Calculated properties

crystal & symmetry & case & theory & remark & A_iso(⁴³Ca) [MHz] & anisotropic ⁴³Ca hyperfine constant b (A∥ = a + 2b) [MHz] \\
\hline
monoclinic HfO2 & P21/c & Ca on Hf's site next to Zr on Hf's site, charge -1, spin 1/2, about C1 symmetry, nucleus: Ca with 7 O at 2.20 to 2.39 Å, part of the defect, 2.36 Å from the atom with the most spin & DD-PBE0 on HSE06 geometries & this charge is never the stable one; the isotropic part lacks core polarization & -9.19 & -2.45 \\